When the loss of hydrogen from SiH2N(C(CH3)(NCH3))(CH3)* to yield SiHN(C(CH3)(NCH3))(CH3)* and H* on the Si-terminated (011) facet of IrSi (Miller indices for a unit cell with b < a < c) is calculated with r2SCAN+rVV10//rev-vdW-DF2 (remark: not checked against measurements), the reaction energy E_rxn, non-interacting separate adsorbates is -0.52 eV.
When the reaction [C6H4N3]* + Hf(NMe2)4 → NMe2* + [C6H4N3]Hf(NMe2)3 (Hf(NMe2)4 = tetrakis(dimethylamido)hafnium) at a full inhibitor layer of benzotriazole (bound by benzotriazole + OH* → C6H4N3* + H2O; 2.1 per nm²), less one molecule per cell, on amorphous SiO2 surface with an OH density of 4.1 nm⁻² (1.45 nm² surface unit cell) is calculated with ωB97M-V//r2SCAN+rVV10 (remark: not checked against measurements; one patch of a glass that a learned potential made; the reference layer relaxed to a lower form; the slab has a lower form), the ΔE_rxn (separated reactants → adsorbed products) is -1.89 eV and the overall energy change of reaction from isolated reactants to isolated products is -0.41 eV.
When the reaction Mo(cyclo[C(CHCH3)CHCHCHCH])* → Mo* + cyclo[C(CHCH3)CHCHCHCH]* on Mo(110) is calculated with r2SCAN+rVV10//rev-vdW-DF2 (remark: this method puts whole depositions too far uphill), the reaction energy E_rxn, non-interacting separate adsorbates is -0.01 eV.
We ran rev-vdW-DF2 on the reaction TiH(N(CH3)2)2Cl* → Ti(N(CH3)2)2Cl* + H* on Al-terminated Al3Ti(110) (remark: this method puts whole depositions too far uphill) and found that its reaction energy E_rxn, non-interacting separate adsorbates is 0.28 eV.
When the reaction O-H* + HfCl4 → O-HfCl3* + HCl at a full inhibitor layer of (dimethylamino)trimethylsilane (bound by SiMe3(NMe2) + H* → SiC3H9* + C2H7N; 2.7 per nm²), less one molecule per cell, on amorphous WO3 with 4.1 × 10¹⁴ OH/cm² (model of W native oxide) (1.46 nm² surface unit cell) is calculated with HSE06-D3(BJ)//r2SCAN+rVV10 (remark: not checked against measurements; one patch of a glass that a learned potential made), the overall energy change of reaction from isolated reactants to isolated products is 0.13 eV.
When the reaction cyclo[CH(SiH)CHCHCHCH]* → (Cp)* + SiH* on Si-terminated ZrSi2(021) (axes c < a < b) is calculated with optB88-vdW//rev-vdW-DF2 (remark: not checked against measurements), the reaction energy E_rxn, non-interacting separate adsorbates is -0.46 eV.
When the reaction SiH3* + H* → SiH2* + H2(g) (elimination from an adsorbed fragment; the group's H leaves with the other site's H) at two bonded surface atoms (Si-SiH3 and Si-H) on Si(110) surface with its remaining dangling bonds terminated by H (surface cell area 1.25 nm²) is calculated with r2SCAN+rVV10 (remark: not checked against measurements; the path's product lies well above the lowest), the ΔE to the non-interacting products (reaction energy) is 2.53 eV, the reaction energy to the adsorbed products, before desorption is 2.45 eV and the energy required to desorb the gaseous product is 0.08 eV.
When the reaction Rh(CH2CHCHCH2)(Cp)* + O* → Rh(CH2CHCHCH2)* + cyclo[CH(O)CHCHCHCH]* on Rh(111) is calculated with rev-vdW-DF2 (remark: this method puts whole depositions too far uphill), the reaction energy E_rxn, non-interacting separate adsorbates is 0.40 eV.
We ran r2SCAN+rVV10 on the reaction Si(nBu)(OH)3 → Si(nBu)(OH)2* + OH* (Si(nBu)(OH)3 = butyltrihydroxysilane) on amorphous HfO2 surface with an OH density of 6.7 nm⁻² (1.19 nm² surface unit cell) (remark: not checked against measurements; one patch of a glass that a learned potential made; other bonds change too) and found that its ΔE_rxn (separated reactants → adsorbed products) is -1.22 eV.
When the reaction CN* → C* + N* on Si-terminated tetragonal MoSi2(112) is calculated with RPBE//rev-vdW-DF2 (remark: not checked against measurements; the surface itself rearranges), the reaction energy E_rxn, non-interacting separate adsorbates is 0.36 eV.
When the reaction Ta(N(CH3)2)5(NH)* → Ta(N(CH3)2)4(NH)* + N(CH3)2* on N-terminated ε-TaN(10-11) is calculated with optB88-vdW//rev-vdW-DF2 (remark: this method puts whole depositions too far uphill), the reaction energy E_rxn, non-interacting separate adsorbates is -2.71 eV.
We ran rev-vdW-DF2//r2SCAN+rVV10 on the reaction [CH3S]* + Ru(tmm)(CO)3 → [CH3S]Ru(tmm)(CO)2* + CO (Ru(tmm)(CO)3 = tricarbonyl(trimethylenemethane)ruthenium) at a full inhibitor layer of methanethiol (bound by MeSH → CH3S* + ½ H2; 6.3 per nm²), less one molecule per cell, on bare Ru(0001) (1.57 nm² cell) (remark: not checked against measurements; a spectator ligand has slipped on or left its metal) and found that its ΔE_rxn (separated reactants → adsorbed products) is -0.29 eV.
When the reaction CHNH* → HCN* + H* on Ni/Si-terminated NiSi(111) is calculated with RPBE//rev-vdW-DF2 (remark: not checked against measurements), the reaction energy E_rxn, non-interacting separate adsorbates is -0.20 eV.
When the surface reaction CH3CH_ads → CH3_ads + CH_ads at the Al/Ir-terminated (110) surface of IrAl is calculated with optB88-vdW//rev-vdW-DF2 (remark: not checked against measurements), the reaction energy E_rxn, non-interacting separate adsorbates is 0.37 eV.
When H2* → 2 H* on CH-precovered Ir(111) (7.8 CH/nm²) (1.03 nm² surface supercell) is calculated with rev-vdW-DF2 (remark: not checked against measurements), the reaction energy E_rxn, non-interacting separate adsorbates is -0.56 eV.
We ran r2SCAN+rVV10 on the reaction Hacac → C5H7O2* + H* (Hacac = acetylacetone (enol)) on AlN(0001) with three NH2 and one NH3 per four surface Al atoms (1.00 nm² surface unit cell) (remark: not checked against measurements; the polar slab has an unscreened field) and found that its ΔE_rxn (separated reactants → adsorbed products) is -0.59 eV.
When the dissociation of adsorbed CH2NH2 into adsorbed CH2 and NH2 on the Si-terminated NbSi2(10-12) surface is calculated with RPBE//rev-vdW-DF2 (remark: not checked against measurements), the reaction energy E_rxn, non-interacting separate adsorbates is -0.88 eV.
When the reaction AcOH → OAc* + H* (by O-H scission; AcOH = acetic acid) on amorphous MoO3 with 4.1 OH per nm² (a model of molybdenum's native oxide) (1.46 nm² cell) is calculated with ωB97M-V//r2SCAN+rVV10 (remark: not checked against measurements; one patch of a glass that a learned potential made), the ΔE_rxn (separated reactants → adsorbed products) is -0.54 eV.
When Ta(C2H5)I4_ads → Ta(C2H4)I4_ads + H_ads on aluminum-terminated Al3Ta(110) is calculated with r2SCAN+rVV10//rev-vdW-DF2 (remark: this method puts whole depositions too far uphill), the reaction energy E_rxn, non-interacting separate adsorbates is 0.52 eV.
When the surface reaction CH3CH2CH_ads → CH3CH2C_ads + H_ads on single-crystal Co(0001) is calculated with RPBE//rev-vdW-DF2 (remark: not checked against measurements), the reaction energy E_rxn, non-interacting separate adsorbates is -0.51 eV.
When the reaction Ta-O + NH3 → Ta-NH2 + H-O of one molecule with one Ta-O bond in vitreous Ta2O5 (lowest value found among bonds of this type) is calculated with PBE0-D3(BJ) on r2SCAN+rVV10 geometries (remark: the same calculation in r2SCAN+rVV10 missed its lab check on reaction energies; a learned potential made the glass; the search is unsure in glasses with a metal; the attacked bond doesn't fully break), the reaction energy ΔE referenced to the isolated molecule and the bare glass, negative if favorable is -0.68 eV.
When the reaction MoO2Cl2 → MoOCl* + O* + Cl* (in which further bonds part too) on clean (001) surface of C54-TiSi2 (1.57 nm² surface unit cell) is calculated with RPBE//r2SCAN+rVV10 (remark: not checked against measurements; other bonds change too; the slab has a lower form), the ΔE, separated reactants → adsorbed products, annealed surface is -4.02 eV.
When the reaction O-H* + HfCp(NMe2)3 → O-Hf(C5H5)(NMe2)2* + HNMe2 (first ligand exchange) on hydroxylated monoclinic ZrO2(001), with 7.5 bridging OH per nm² (1.07 nm² cell) is calculated with rev-vdW-DF2//r2SCAN+rVV10 (remark: not checked against measurements), the ΔE from infinitely separated reactants to infinitely separated products is -1.53 eV, the ΔE from infinitely separated reactants to infinitely separated products for the best of the sites tested is -1.94 eV and the reaction energy from isolated reactants to adsorbed products (before desorption) is -1.35 eV.
We ran r2SCAN+rVV10 on the reaction Zn (adatom) + Ga (top layer) → Zn (top layer) + Ga (adatom) (an adatom's exchange into the top layer) on adsorbate-free GaP(110) (surface cell area 1.25 nm²) (remark: not checked against measurements) and found that its energy of reaction is 0.18 eV and its ΔE_rxn, product at the best site found is -0.27 eV.
We ran RPBE//r2SCAN+rVV10 on the etch step *NbBr3 + *Br → NbBr4(g) (the Nb is an adatom, and takes Br from the terrace) on (110) surface of niobium carrying 3.3 Br per nm² on the terrace (surface unit cell of 1.23 nm²) (remark: not checked against measurements; other bonds change too; the open-shell product is less sure) and found that its ΔEr for forming the separated products is 3.30 eV, its E_des(product) is 3.00 eV and its product desorption energy, starting from its lowest-energy adsorption mode found is 3.22 eV.
When the elementary step Al(CH3)Cl2* → Al(CH3)Cl* + Cl* at the Al/Sc-terminated (111) surface of Al3Sc is calculated with r2SCAN+rVV10//rev-vdW-DF2 (remark: this method puts whole depositions too far uphill), the reaction energy E_rxn, non-interacting separate adsorbates is -0.25 eV.
We ran optB88-vdW//rev-vdW-DF2 on cyclo[CCCHCHCH]* → CHCHCHCC* on Si-terminated CoSi2(111) (remark: not checked against measurements) and found that its reaction energy E_rxn, non-interacting separate adsorbates is 0.65 eV.
When the reaction Si-N + H2O → Si-OH + H-N of one molecule with one Si-N bond in vitreous Si2N2O (one representative 1.75 Å bond, attacked Si coordinated by 1 O and 3 N, leaving N by 3 Si at 87° and 134° to that bond) is calculated with rev-vdW-DF2 on r2SCAN+rVV10 geometries (remark: the same calculation in r2SCAN+rVV10 missed its lab check on reaction energies; a learned potential made the glass; other bonds change too; the attacked bond doesn't fully break), the reaction energy ΔE referenced to the isolated molecule and the bare glass, negative if favorable is 0.60 eV.
We ran optB88-vdW//r2SCAN+rVV10 on the reaction HfCp(NMe2)3 → C11H22HfN3* + H* (by C-H scission; HfCp(NMe2)3 = (cyclopentadienyl)tris(dimethylamido)hafnium) on clean Cu(111) (0.88 nm² surface unit cell) (remark: not checked against measurements) and found that its ΔE_rxn (separated reactants → adsorbed products) is -0.70 eV.
When the reaction HCl* + O* → OH* + Cl* on Ru/Si-terminated CsCl-type RuSi(110) is calculated with RPBE//rev-vdW-DF2 (remark: not checked against measurements), the reaction energy E_rxn, non-interacting separate adsorbates is -0.90 eV.
We ran RPBE//rev-vdW-DF2 on the reaction Al(N(CH3)2)(EtCp)* → Al(N(CH3)2)* + (EtCp)* on Al/Co-terminated CoAl(110) (remark: this method puts whole depositions too far uphill) and found that its reaction energy E_rxn, non-interacting separate adsorbates is -0.52 eV.
When the reaction CHCHCHCCH* → CHCHCCH* + CH* on Al-terminated θ-CuAl2(001) is calculated with r2SCAN+rVV10//rev-vdW-DF2 (remark: not checked against measurements), the reaction energy E_rxn, non-interacting separate adsorbates is 0.20 eV.